When the gas-phase dissociative ionization e⁻ + Sb2 → Sb⁺ + Sb + 2 e⁻ (parent molecule: diantimony) is calculated with ωB97M-V//ωB97X-D3(BJ) (remark: not checked against measurements; an atom's spin-orbit lowering may be too small), the thermochemical threshold at 0 K is 11.10 eV.
When the gas-phase dissociative electron attachment e⁻ + SiHMeCl → SiMeCl⁻ + H is calculated with B2GP-PLYP-D3(BJ)//ωB97X-D3(BJ) (remark: not checked against measurements), the thermochemical threshold at 0 K is 1.62 eV.
We ran r2SCAN-D4//ωB97X-D3(BJ) on the gas-phase ion-pair formation e⁻ + SiH2(OMe) → SiH2⁻ + OCH3⁺ (rearranged) + e⁻ (remark: not checked against measurements) and found that its thermochemical threshold at 0 K is 9.90 eV.
When the gas-phase ion-pair formation e⁻ + Hf(NH2)2(NMe2)2 → Hf(NH2)2(NMe2)⁺ + NMe2⁻ + e⁻ is calculated with r2SCAN-D4//ωB97X-D3(BJ) (remark: not checked against measurements), the thermochemical threshold at 0 K is 9.02 eV.
We ran ωB97M-V//ωB97X-D3(BJ) on the process HfH$_{2}$F(g) + e⁻ → HfH$_{2}$(g) + F⁺(g) + 2e⁻ (remark: not checked against measurements; a structure keeps a stray imaginary mode; spin-contaminated) and found that its thermochemical threshold at 0 K is 24.46 eV.
We ran r2SCAN-D4//ωB97X-D3(BJ) on dissociative electron ionisation of isolated WF$_{5}$(OH) (products: WF$_{5}$, OH⁺, 2 e⁻) (remark: not checked against measurements) and found that its thermochemical threshold at 0 K is 17.39 eV.
We ran r2SCAN-D4//ωB97X-D3(BJ) on the gas-phase dissociative electron attachment e⁻ + Ge(CH2Ph)Cl3 → GeCl3 + CH2Ph⁻ (remark: not checked against measurements) and found that its thermochemical threshold at 0 K is 1.74 eV.
We ran ωB97M-V//ωB97X-D3(BJ) on dissociative electron ionisation of isolated HfCl$_{2}$(NH$_{2}$) (products: HfCl$_{2}$, NH$_{2}$⁺, 2 e⁻) (remark: not checked against measurements) and found that its thermochemical threshold at 0 K is 15.53 eV.
When the polar dissociation of an isolated ZrCl$_{3}$(OCH$_{2}$CF$_{3}$) molecule to ZrCl$_{3}$⁺ and OCH$_{2}$CF$_{3}$⁻ by electron impact is calculated with ωB97M-V//ωB97X-D3(BJ) (remark: not checked against measurements), the thermochemical threshold at 0 K is 10.39 eV.
When the dissociation of an isolated MnI(CO)₂ molecule into Mn(CO)₂ and I⁻ upon capture of a free electron is calculated with r2SCAN-D4//ωB97X-D3(BJ) (remark: not checked against measurements), the thermochemical threshold at 0 K is -0.42 eV.
We ran B2GP-PLYP-D3(BJ)//ωB97X-D3(BJ) on the process FeCl$_{2}$(CO)(g) + e⁻ → FeCl(CO)(g) + Cl⁺(g) + 2e⁻ (remark: not checked against measurements; spin-contaminated) and found that its thermochemical threshold at 0 K is 16.69 eV.
When the gas-phase dissociative electron attachment e⁻ + Al(NEtMe2) → Al⁻ + NEtMe2 is calculated with CCSD(T)//ωB97X-D3(BJ) (remark: not checked against measurements), the thermochemical threshold at 0 K is 0.23 eV.